First-principles data

Compound	Space group	System	Method	Remark	Result
half-Heusler VFeSb	-	(110) slab, t_film = 10.1 Å	DFT (r2SCAN)	doubtful: it includes the strain energy of another functional's geometry	surface energy 2.07 J/m2
monoclinic MgSnO2	Pm, #6	neutral oxygen vacancy defect (Vac(O)) (site 4 of 6), 24-atom supercell, elemental reference states	MACE-MPA-0 (machine-learned potential)	doubtful: it includes the strain energy of another functional's geometry	formation energy 4.18 eV
cubic Co3Ir	Pm-3m, #221	-	DFT (PBEsol)	-	net magnetic moment 0.89 μB/atom
tetragonal Mg3H2Cl4	I4/mmm, #139	(100) slab, t_film = 3.6 Å	PBE+D3	doubtful: it includes the strain energy of another functional's geometry	surface energy 0.42 J/m2
cubic tantalum monocarbide	F-43m, #216	(110) slab, t_film = 6.8 Å	rev-vdW-DF2	-	electron affinity 4.32 eV
C16 Zr2Ni	I4/mcm, #140	neutral hydrogen interstitial (H(i)), 24-atom simulation cell	DFT (PBE)	-	largest shift of a host atom 0.051 Å
orthorhombic Ti2CrN3	Immm, #71	-	DFT (PBEsol)	-	lattice constant a 2.954 Å; lattice constant b 4.172 Å; lattice constant c 8.756 Å
chalcopyrite silver aluminium selenide	I-42d, #122	(110) slab, t_film = 4.3 Å	DFT (r2SCAN)	-	surface energy 0.37 J/m2